{"compound": "RbGaSe2O8", "space_group": "P-3", "method": "r²SCAN", "occupation n_4p per Rb atom": 6.0, "band center ε_4p − E_VBM of occupied Rb states [eV]": -7.64, "occupation n_4s per Ga atom": 0.5, "band center ε_4s − E_VBM of occupied Ga states [eV]": -7.14, "occupation n_4p per Ga atom": 0.8, "band center ε_4p − E_VBM of occupied Ga states [eV]": -5.22}
{"compound": "zirconium titanium antimonide (ZrTi2Sb3)", "space_group": "Pmc21", "method": "r²SCAN", "principal component of the electric field gradient at the zirconium site [×10²¹ V/m²]": 2.48, "asymmetry parameter of the electric field gradient at Zr": 0.87, "magnitude of the Zr quadrupole coupling constant [MHz]": 10.6, "max. NQR freq. (Zr) [MHz]": 2.85}
{"compound": "Ga4Sb3As", "space_group": "P-43m", "method": "r2SCAN+rVV10", "average Bader charge of Ga [e]": 0.46, "average Bader charge of Sb [e]": -0.38, "average Bader charge of As [e]": -0.70}
{"compound": "intermetallic LaIr4In", "space_group": "F-43m", "method": "r²SCAN", "nearest-neighbour spacing d(Ir–Ir) [Å]": 2.66, "NN Ir–In separation [Å]": 3.14, "NN La–Ir separation [Å]": 3.15}